Simulation summary

crystal	symmetry	system	theory	result
β-Ga₂O₃	C2/m, no. 12	Zn on the Ga site neighboring Li on the Ga site (Zn_Ga–Li_Ga), charge 0, spin 1/2, on the Ga site with 4 O at a mean 1.84 Å and the Ga site with 4 O at a mean 1.84 Å, about C1 symmetry, nucleus: Li with 4 O at 1.85 to 2.11 Å, part of the defect, 1.93 Å from the atom with the most spin	PBEsol on HSE06 geometries	⁷Li isotropic hyperfine coupling constant -2.42 MHz; dipolar HFCC A_dip of ⁷Li (A∥ = A_iso + 2A_dip) 1.97 MHz; CQ(⁷Li) 0.25 MHz; spin density integrated over the atom's Voronoi cell -0.002 electrons
w-AlN	-	Mg on the Al site neighboring Li on the Al site (Mg_Al–Li_Al), charge -1, spin 1, about Cs symmetry, nucleus: Li with 4 N at 1.92 to 2.23 Å, part of the defect, 2.15 Å from the atom with the most spin	hybrid DFT (HSE06)	⁷Li isotropic hyperfine coupling constant -3.87 MHz; dipolar HFCC A_dip of ⁷Li (A∥ = A_iso + 2A_dip) -1.75 MHz; CQ(⁷Li) 0.39 MHz; asymmetry of the EFG tensor 0.49; spin density integrated over the atom's Voronoi cell 0.071 electrons; s-orbital spin population in the atom's PAW sphere -0.001 electrons